At the r2SCAN+rVV10 level, the (110) facet of MgN3H13B2 (P21/c) (terminated by a half layer of H, with a half layer of H, HB, 2 H (out of H2B), a half layer of N2H4, a half layer of H, a half layer of N2H4, B (out of H2B), a half layer of H, 2 H, 2 H, MgN2, a half layer of H and MgH2 beneath) shows a surface energy of 0.26 J/m².
According to r2SCAN+rVV10, the (100) facet of Cr4GeTe8 (F-43m) (terminated by 2 Te, with Cr2Te2 beneath) has a surface energy of 0.38 J/m².
According to r²SCAN, the (10-10) facet of Y5Ge3C (P63/mcm) (Ge-terminated, with Y beneath) has a surface energy of 1.35 J/m².
According to r²SCAN, the (0001) facet of hexagonal NiAgO2 (P63/mmc) (terminated by a half layer of Ag, with O beneath) has a surface energy of 1.57 J/m².